Calculated properties

According to DFT-r2SCAN, AgZnGaSe3 [Cm] has a formation energy of -0.62 eV per atom. At the PET-MAD-S 1.6 (machine-learned potential) level, FNSiSnSr$_6$ [F-43m, No. 216] shows a formation energy of -1.23 eV per atom. At the r2SCAN+D3(BJ) level, C$_{10}$H$_6$As$_4$O$_4$ [Fmmm, No. 69] shows a formation energy of -0.12 eV per atom. According to PET-OMat-S (machine-learned potential), RuCo2Pt4Ni [P2/m] has a formation energy of -0.04 eV per atom. At the SevenNet-l3i5+D3(BJ) (machine-learned potential) level, Dy$_2$O$_7$Si$_2$ [C2/m, No. 12] shows a formation energy of -3.31 eV per atom. At the DFT-r2SCAN level, AlInN$_4$Sc$_2$ [P2/m, No. 10] shows a formation energy of -1.34 eV per atom. According to DFT-r2SCAN, Mg$_4$MnSe$_4$Te [I-4, No. 82] has a formation energy of -1.27 eV per atom. According to SCAN+rVV10, AuS$_2$Sc [R-3m, No. 166] (remark: doubtful: it includes the strain energy of another functional's geometry) has a formation energy of -1.11 eV per atom. According to rev-vdW-DF2, HfZrMoSe6 [R3] has a formation energy of -0.99 eV per atom. At the SevenNet-0 (machine-learned potential) level, NbSnPt2S8 [C2/m] (remark: doubtful: it includes the strain energy of another functional's geometry) shows a formation energy of -0.49 eV per atom. According to DFT-r2SCAN, AuCu$_2$Sc$_4$Zn [R-3m, No. 166] has a formation energy of -0.47 eV per atom. According to DFT-HSE06, TaW7 [P4/mmm] (remark: doubtful: it includes the strain energy of another functional's geometry) has a formation energy of -0.06 eV per atom. According to rev-vdW-DF2, Pt$_2$S$_3$Se$_5$Sn$_2$ [Pm, No. 6] has a formation energy of -0.38 eV per atom. According to DFT-HSE06, K$_2$Li$_4$O$_6$U [P-3m1, No. 164] has a formation energy of -2.22 eV per atom. According to DFT (LDA), C$_4$O$_6$ [P2$_1$/c, No. 14] (remark: doubtful: it includes the strain energy of another functional's geometry) has a formation energy of -0.93 eV per atom. At the DFT-PBEsol level, AgAl$_5$Co$_2$Cu$_2$ [C2/m, No. 12] shows a formation energy of -0.30 eV per atom.